First-principles data

At the r²SCAN+rVV10 level, the (001) surface of Ga9As8N (space group P1) shows a γ_surf of 1.02 J m⁻².

At the r2SCAN level, the (10-10) surface of SiBCP (space group P3m1) (remark: may be polar) shows a γ_surf of 1.82 J m⁻².